formula & symmetry & system & theory & remark & result & observed \\
\hline
Li2La2Mn3O10 & I4/mmm & - & PBE+U & - & total magnetic moment per atom 0.53 Bohr magnetons per atom & - \\
WNbSi4 & C2/m & - & DFT-LDA & - & density of states N(E) averaged over approximately E_F ± 0.2 eV 0.258 states/eV per atom & - \\
ZrCd2 & I4/mmm & ε_biax = -3% in the (001) plane & GGA-PBE & - & atomic volume 21.4 Å3/atom & - \\
InB3N2As2 & R3m & - & GGA-PBE & - & density of states N(E) averaged over approximately E_F ± 0.2 eV 0.085 states/eV per atom & - \\
Ca2AlTaO6 & I4/m & - & RPBE & - & conduction-band effective mass 1.26 m_0 & - \\
AuCuHg2Si2 & F222 & - & GGA-PBEsol & - & atomic volume 17.5 Å3/atom & - \\
ScTaO4 & Pnc2 & under uniaxial strain of -1.6% in the [001] direction & MACE-MPA-0 (machine-learned potential) & - & atomic volume 11.9 Å3/atom & - \\
NbCl2Br2 & Cm & under 3 GPa pressure & PBE+D3(BJ) & - & unit-cell edge length a 11.44 angstrom; lattice parameter b 6.842 angstrom; c-axis length 8.143 angstrom; crystal density 4.561 g/cm3; mean NN distance 2.425 angstrom; minimum first-shell coordination distance d_min of Br 2.451 angstrom & - \\
NaLaHf2O6 & I-42m & under uniaxial strain of +2% in the [001] direction & SevenNet-l3i5 (machine-learned potential) & - & E(ε) − E(0) 4.570 meV atom⁻¹; axial stress under uniaxial loading (tensile positive) 5.249 GPa & - \\
Sc2GeSb2Se7 & P-3m1 & +0.75% biaxial strain in the (0001) plane & DFT-LDA & doubtful & hole effective mass (harmonic mean over directions) 0.788 m_0 & - \\
W3Mo5N8 & P-6m2 & under uniaxial strain of +1.5% in the [0001] direction & GGA-PBEsol & - & atomic volume 10.0 Å3/atom & - \\
TiCoGe & P-62m & - & GGA-PBE & - & total magnetic moment per atom 0.00 Bohr magnetons per atom & - \\
Si5C4Ge & R3m & at 7.5 GPa & r²SCAN & - & calculated energy band gap 0.00 eV & - \\
InScN2 & P3m1 & - & GGA-PBE & without LO-TO splitting & highest Γ-point phonon frequency 548 cm-1 & - \\
GaSb2P2As & P3m1 & - & DFT-LDA & - & formation energy 0.15 eV per atom & - \\
Co2Cu & P-3m1 & -2% biaxial strain in the (0001) plane & MEAM (force field) & - & atomic volume 11.2 Å3/atom & - \\
MoRuSi & F-43m & - & PET-OMat-S (machine-learned potential) & - & atomic volume 16.3 Å3/atom & - \\
Fe7Pt & Cmmm & - & GGA-PBE & - & total magnetic moment per atom 2.32 Bohr magnetons per atom & - \\
Lu2O3 & Ia-3 & - & PW91 & doubtful: it includes the strain energy of another functional's geometry & formation energy -3.58 eV per atom & formation enthalpy -449 kcal/mol \\
Ge2SSe & P21/m & +2.4% biaxial strain in the (001) plane & DFT-LDA & - & conduction-band effective mass 0.25 m_0 & - \\
CuSn2SbCl8 & P4mm & - & rev-vdW-DF2 & - & calculated energy band gap 0.46 eV & - \\
In5P3As2 & I-4m2 & - & DFT-LDA & - & atomic volume 26.0 Å3/atom & - \\
SnGeSSe3 & P3m1 & - & GGA-PBE & doubtful: it includes the strain energy of another functional's geometry & formation energy -0.21 eV per atom & - \\
TiMo3N4 & P-6m2 & under uniaxial strain of +1.6% in the [11-20] direction & GGA-PBEsol & - & c-axis length 11.19 angstrom; crystal density 8.287 g/cm3; mean NN distance 2.130 angstrom; minimum first-shell coordination distance d_min of Mo 2.117 angstrom; d_max from Mo to its first coordination shell 2.221 angstrom; average transverse strain -0.364 % & - \\